Q: What does r²SCAN+U give for tetragonal terbium chromate(V) (TbCrO$_{4}$) in I4$_{1}$22, No. 98 (remark: 4f levels left out; 4f moments left out)?
A: The ∂E$_{g}$/∂p is 1.9 meV/GPa, the calculated volumetric deformation potential of the energy gap is -0.26 eV, the calculated slope of the minimum direct gap vs. ln(V/V$_{0}$) is 0.21 eV, the volume scaling exponent of the magnetic moment is 0.38 and the K is 138 GPa.

Task: estimate the r²SCAN+U result for trigonal barium calcium vanadium fluoride BaCaVF$_{6}$ in P$\bar{3}$1c, No. 163.
Answer: ∂E$_{g}$/∂p 22.7 meV/GPa, calculated volumetric deformation potential of the energy gap -1.29 eV, calculated slope of the minimum direct gap vs. ln(V/V$_{0}$) -1.26 eV, volume scaling exponent of the magnetic moment 0.01 and K 56.6 GPa

Task: estimate the DFT-r2SCAN result for triclinic SnLa$_{12}$Ge$_{4}$S$_{28}$ in P1, No. 1.
Answer: ∂E$_{g}$/∂p -2.4 meV/GPa, calculated volumetric deformation potential of the energy gap 0.15 eV and K 61.8 GPa

Task: estimate the r²SCAN+U result for Bi2NiMnO6 in R3.
Answer: ∂E$_{g}$/∂p 21.7 meV/GPa, calculated volumetric deformation potential of the energy gap -2.68 eV, calculated slope of the minimum direct gap vs. ln(V/V$_{0}$) -2.80 eV, volume scaling exponent of the magnetic moment 0.24 and K 123 GPa

Task: estimate the DFT-r2SCAN result for RbLiF2 in C2/c.
Answer: ∂E$_{g}$/∂p 177 meV/GPa, calculated volumetric deformation potential of the energy gap -6.23 eV, calculated slope of the minimum direct gap vs. ln(V/V$_{0}$) -5.84 eV and K 35.1 GPa

Task: estimate the DFT-r2SCAN result for Ru2O2F3 in C2/c.
Answer: ∂E$_{g}$/∂p -2.2 meV/GPa, calculated volumetric deformation potential of the energy gap 0.27 eV, calculated slope of the minimum direct gap vs. ln(V/V$_{0}$) 0.11 eV, volume scaling exponent of the magnetic moment 0.22 and K 119 GPa

Q: What does r²SCAN+rVV10 give for monoclinic C$_{8}$H$_{17}$B$_{10}$NO in P2$_{1}$, No. 4?
A: The ∂E$_{g}$/∂p is -152 meV/GPa, the calculated volumetric deformation potential of the energy gap is 1.62 eV, the calculated slope of the minimum direct gap vs. ln(V/V$_{0}$) is 1.52 eV and the K is 10.7 GPa.

Task: estimate the r²SCAN+rVV10 result for orthorhombic EuIBr in Pnma, No. 62.
Answer: ∂E$_{g}$/∂p -95.7 meV/GPa, calculated volumetric deformation potential of the energy gap 3.32 eV, calculated slope of the minimum direct gap vs. ln(V/V$_{0}$) 3.27 eV, volume scaling exponent of the magnetic moment 0.00 and K 34.7 GPa